First-principles data

r2SCAN gives YLuSi2 (Pm) a density of states within about 0.4 eV of the Fermi energy of 0.460 states/eV per atom, a G_VRH of 72.00 GPa, a VRH Young's modulus of 173.2 GPa, an enthalpy of mixing ΔH_mix from the Cmcm end members YSi and LuSi of 10.22 meV per atom, a Poisson's ratio (Voigt–Reuss–Hill average) of 0.203 and a polycrystalline P-wave velocity of 5.499 km s⁻¹.
r2SCAN predicts that Ba2Rh2Zn (R-3m) has a volume of 33.2 Å3/atom.
PBEsol gives La2Pd4P3 (I-4m2) a C33 of 237.1 GPa, a C44 of 45.07 GPa, a Poisson's ratio (Voigt–Reuss–Hill average) of 0.330, a polycrystalline P-wave velocity of 5.092 km s⁻¹, a transverse wave speed c_T in a polycrystalline solid of 2.565 km s⁻¹ and a Debye temperature (elastic) of 324.9 K.
SevenNet-0 (machine-learned potential) gives Mn5Fe2Ni3 (Cmmm) (remark: without LO-TO splitting) an ω_max(Γ) of 278 cm⁻¹.
HSE06 gives the (110) surface of TiPt2Al (P4/mmm) (4.0 Å film) (remark: doubtful: it includes the strain energy of another functional's geometry) a surface energy γ of 1.88 J/m².
rev-vdW-DF2 predicts that a free-standing 2D crystal of PtTeCl2 (P-1) (2-layer stack) (remark: doubtful) has a m_h* (harmonic average over directions) of 1.070 m_e.
PET-OMAD-S (machine-learned potential) predicts that V4Mo3 (R-3m) has a volume of 13.9 Å3/atom.
LDA gives MgNi2Sb (Fm-3m) a density of states within about 0.2 eV of the Fermi energy of 0.433 states/eV per atom and an average band velocity magnitude at E_F of 6.136 10⁵ m/s.